Computed values

Sc2FeZn4Ge2 (I4/mmm), spins alternating (001) planes by r2SCAN => volume 16.9 Å³ per atom
RuCoAg₂Al₆ (P3m1), under biaxial strain of -3.6% in the (101̄0) plane by HSEsol+SOC => volume 14.8 Å³ per atom
CrIrGa (P3m1) by MS2 (remark: doubtful: it includes the strain energy of another functional's geometry) => energy of formation -0.19 eV per atom
RhZn7 (Fm-3m), on the lattice of RhPd7 by SG4 => bulk modulus 93 GPa
PbZnSeTe (P2/m) by PBEsol => volume 25.5 Å³ per atom
BaLaCoRuO₆ (I4̄) by PBEsol => energy of formation -2.09 eV per atom
NaMg2InSe4 (Ama2) by PBEsol => mean electron mass 0.16 electron masses
LiCd₂GaTe₄ (I4̄2m) by PBEsol => lowest optical phonon at the zone centre (negative if imaginary) 39.11 cm⁻¹
LaSrO₂Br (I4mm) by SevenNet-l3i5+D3(BJ) (machine-learned potential) => bulk modulus 40 GPa
MnTiCl6 (R-3) by PBEsol => energy of formation -1.36 eV per atom
CuInSn6 (R-3), -3.6% uniaxial strain along [1-100], other dimensions held by r2SCAN => mean distance to the nearest neighbour 2.673 Å, shortest distance from Cu to its first shell of neighbours 2.614 Å, longest distance from Cu to its first shell of neighbours 2.654 Å
NaAuO₂ (Cmcm), +3% uniaxial deformation along [010] by AM05 (remark: doubtful) => hole mass (harmonic mean over directions) 2.151 m_e
PbGe₃SSe₃ (Cm), -2.25% uniaxial deformation along [010] by HSE06 => longest distance from Se to its first shell of neighbours 3.430 Å, mean transverse strain 1.055 %
Au₂CdSiSe₄ (Pmn2₁) by HSE06 => onset of strong absorption (10 per μm) 3.009 eV, reflectance at 589 nm 25.52 %, refractive index at 589 nm 3.041, extinction coefficient at 589 nm 0.014, refractive index at 193 nm 2.069, extinction coefficient at 193 nm 1.825
Ag₅PdSn₂ (R3m) by PET-OMat-S (machine-learned potential) => lowest optical phonon at the zone centre (negative if imaginary) 34.10 cm⁻¹
Co₅Ni₃ (Cmmm) by r2SCAN => density of states within about 0.2 eV of the Fermi level 0.851 states/eV per atom, spin polarisation near the Fermi level -70.04 %, largest spin moment on one atom 1.930 μB